DFT results

tetragonal lithium zinc chloride (Li₂ZnCl₄) (#121) (wavelength: 2090) was studied in at 2090 nm, r²SCAN carried to HSE06's gap by Miller's rule, where its maximum phase-matched d_eff at 2090 nm equals 0.40 pm/V, its phase-matched second-harmonic figure of merit d_eff²/n³ at a fundamental wavelength of 2090 nm equals 0.041 pm²/V², its powder SHG coefficient at 2090 nm equals 0.34 pm/V and its maximum SHG coefficient d for parallel pump and harmonic polarizations at 2090 nm equals 0.47 pm/V.

Within at 2090 nm, r²SCAN carried to HSE06's gap by Miller's rule, defect chalcopyrite HgGa₂S₄ (wavelength: 2090) is found to have a maximum phase-matched d_eff at 2090 nm of 14.57 pm/V, a phase-matched second-harmonic figure of merit d_eff²/n³ at a fundamental wavelength of 2090 nm of 15.413 pm²/V², a powder SHG coefficient at 2090 nm of 16.30 pm/V and a maximum SHG coefficient d for parallel pump and harmonic polarizations at 2090 nm of 22.27 pm/V.